Computed values

Formula, Space group, Method, YInSi2O7–YInGe2O7 mixing energy (C2 endmembers as reference) [meV/atom]
YInSiGeO7, No. 1, PBE, 6.279